Within HISS, F on N's site with added H near the interface of Al2O3 on GaN(0001) (0.4 Å into the GaN from interface 1, the Ga face, (0001), of GaN against Al2O3) (remark: one site in one model; one charge is only metastable; includes a wider rearrangement of the stack; the same calculation in HSE06 missed its lab check) is found to have a (+1/0) charge transition level above the VBM of GaN of 4.11 eV.